When ZrAgPdAu (space group #47) is calculated with MACE-MPA-0 (machine-learned potential), the formation energy is -0.3 eV per atom.

We ran DFT-r2SCAN on WMoSi2 (space group P-6m2) and found that its lattice constant a is 3.128 Å, its lattice constant c is 6.984 Å, its density is 9.428 g/cm³ and its mean distance to the nearest neighbour is 2.506 Å.

When Ti2Sn2Te3SSe4 (space group #1) is calculated with DFT-r2SCAN, the mean distance from Te to its 2 nearest neighbours is 2.689 Å.

When CaSi2O5 (space group #15) (constrained to the CaGe2O5 lattice) is calculated with MS1, the theoretical band gap is 4.2 eV.